Computed values

Formula  Symmetry  Theory  Remark  E_form [eV atom⁻¹]
AlY₂  #140  LDA  doubtful: it includes the strain energy of another functional's geometry  -0.19